First-principles data

r2SCAN+rVV10 gives Cd₂Sn₇ [P4̄3m] a density of 5.99 g/cm³, an energy above competing phases of 117 meV/atom, a cohesive energy of 2.87 eV/atom and a states at Fermi level of 0.23 per eV per atom. r²SCAN predicts that Fe₂InIrO₆ [P3̄m1] has a volume of 11 Å³ per atom. r²SCAN predicts that LaBiFe₂O₆ [R3] has a shear modulus of 64 GPa and a Young's modulus of 166 GPa. r²SCAN gives Al₂TaO₅ [P2₁/c] a volume of 10 Å³ per atom. r²SCAN predicts that BeW₂CN₂ [R3m] has a bulk modulus of 330 GPa. GGA-PBEsol predicts that NbFeSi [Pnma] has a magnetic moment of 0.0 μB per atom. PBE0 predicts that Li₂AgF₆ [P4₂/mnm] has a computed least direct gap of 3.13 eV and a density of 3.78 g/cm³. r2SCAN+U predicts that ScTi₂O₅ [Cc] has a formation energy of -3.4 eV per atom. r2SCAN+U predicts that CrMoO₄ [C2/m] has a volume of 12 Å³ per atom. r2SCAN+rVV10 gives Li5AgHg3Sb4 [P-43m] a density of 7.13 g/cm³, an energy above competing phases of 2 meV/atom, a cohesive energy of 2.27 eV/atom and a states at Fermi level of 0.04 per eV per atom. r²SCAN predicts that ScGaAl₂O₆ [Pna2₁] has a volume of 10 Å³ per atom. r2SCAN+rVV10 predicts that Sr₃Sn₂S₇ [Pbam] has a volume of 24 Å³ per atom. r2SCAN+U predicts that NiHf2O6 [Pbcn] has a formation energy of -2.7 eV per atom. r2SCAN+U predicts that Cu7PtO6 [C2/m] has a largest atomic moment of 0.65 μB, a magnetisation of 0.00 T and a lead of parallel spins over the best other order of -17 meV per magnetic atom. r2SCAN+rVV10 predicts that Sn3O2 [P21/c] has a volume of 19 Å³ per atom. r2SCAN+DMFT at 600 K with a fixed double counting, paramagnetic predicts that Nb₁₂Mn₃Ru [Pm3̄m] (double counting: fixed, bands: r2scan, kelvin: 600) has a paramagnet's gap by DMFT of 0.0 eV, a mass enhancement by DMFT of 1.22, an electronic heat capacity coefficient γ by DMFT, per formula unit of 39.5 mJ/(mol K²), a paramagnet's largest lasting local moment along one axis by DMFT of 0.40 μB and a largest instantaneous local moment along one axis by DMFT of 2.09 μB.